Calculated properties

We ran DFT (PBEsol) on the (010) surface of Sb2Te3 (space group Immm) (12.5 Å film) and found that its surface energy σ is 0.23 J m-2.

We ran DFT (LDA) on the (11-20) surface of cobalt disilicide (space group P-3m1, No. 164) (t_film = 7.0 Å) (remark: doubtful: it includes the strain energy of another functional's geometry) and found that its surface energy σ is 1.70 J m-2.

When the (11-20) surface of VTaN2 (space group P-6m2, No. 187) (t_film = 4.3 Å) is calculated with DFT (r2SCAN) (remark: doubtful: it includes the strain energy of another functional's geometry), the surface energy σ is 3.15 J m-2.

We ran CHGNet 0.3.0 (machine-learned potential) on the (111) surface of Sn3Y (space group Pm-3m, No. 221) (t_film = 10.6 Å) and found that its surface energy σ is 0.33 J m-2.